{"formula": "Mn5Pt", "sg": "Pmmm", "xc": "TPSS", "density of states within about 0.2 eV of the Fermi energy [states/eV per atom]": 0.972}
{"formula": "Heusler FeCo2Ge", "sg": "Fm-3m", "case": "+2% biaxial strain in the (001) plane, other dimensions held", "xc": "DFT (r2SCAN)", "density of states within about 0.2 eV of the Fermi energy [states/eV per atom]": 0.157, "⟨vF⟩ [10⁵ m/s]": 9.696, "degree of spin polarisation around EF [%]": 99.24, "largest single-site spin moment (m_max) [μ_B]": 3.119, "strain-induced change in total energy [meV/atom]": 12.46, "mean in-plane normal stress in the tension-positive convention [GPa]": 8.354}
{"formula": "TaPt6Sn", "sg": "P4/mmm", "case": "-3% biaxial strain in the (001) plane", "xc": "DFT (r2SCAN)", "density of states within about 0.2 eV of the Fermi energy [states/eV per atom]": 0.552, "strain-induced change in total energy [meV/atom]": 33.33, "mean in-plane normal stress in the tension-positive convention [GPa]": -11.75}
{"formula": "Co2PtPd", "sg": "Pmmm", "xc": "SOGGA", "density of states within about 0.2 eV of the Fermi energy [states/eV per atom]": 1.142, "⟨vF⟩ [10⁵ m/s]": 3.077, "degree of spin polarisation around EF [%]": -68.05, "largest single-site spin moment (m_max) [μ_B]": 1.841, "MCA energy (positive for easy-axis anisotropy) [meV/atom]": 0.413, "uniaxial magnetocrystalline anisotropy constant Ku (positive for easy axis) [MJ/m³]": 5.227}
{"formula": "Hf3VN", "sg": "C2/m", "xc": "DFT (r2SCAN)", "density of states within about 0.2 eV of the Fermi energy [states/eV per atom]": 0.706}
{"formula": "TaMoAsP", "sg": "Imm2", "case": "+0.75% uniaxial strain along [100]", "xc": "MS-B86bl", "density of states within about 0.2 eV of the Fermi energy [states/eV per atom]": 0.374, "⟨vF⟩ [10⁵ m/s]": 4.907}
{"formula": "TaPt2S4Te2", "sg": "C2/m", "case": "+4.5% biaxial strain in the (001) plane", "xc": "vdW-DF-cx", "density of states within about 0.2 eV of the Fermi energy [states/eV per atom]": 0.536}
{"formula": "RhCu7", "sg": "Fm-3m", "case": "-1% biaxial strain in the (001) plane", "xc": "hybrid DFT (HSE06)", "density of states within about 0.2 eV of the Fermi energy [states/eV per atom]": 0.308, "strain-induced change in total energy [meV/atom]": 0.804, "mean in-plane normal stress in the tension-positive convention [GPa]": -1.229}